Calculated properties

Ti substituting for W at the coincidence interface of tetragonal WSi₂(110) with Ta-terminated WC-type TaN(0001), one solute atom per 0.71 nm², with TaN strained 3.1% and 2.3% to fit a 4:9 surface-cell match at 0.2° rotation; RPBE (remark: not checked against measurements; an idealized interface, with no sites tried inside the TaN); minimum segregation energy over all sites, relative to a substitutional site in bulk WSi₂ (negative if bound) -0.07 eV
Ru-for-W substitution at the CSL interface of tetragonal WSi₂(110) and TiN(111) (Ti-terminated), one solute atom per 0.71 nm², with TiN strained 1.2% and 0.4% to fit a 4:9 surface-cell match at 0.2° rotation; RPBE (remark: not checked against measurements; an idealized interface, with no sites tried inside the TiN); minimum segregation energy over all sites, relative to a substitutional site in bulk WSi₂ (negative if bound) -1.19 eV
S substituting for Si at the (114)[1-10] symmetric tilt grain boundary in C11b WSi2, substituting on the most open Si site, one solute atom per 0.82 nm²; DFT-r2SCAN (remark: not checked against measurements); bulk-to-segregation-site energy difference for the solute, substitutional in bulk WSi₂ as reference (negative = exothermic segregation) -1.49 eV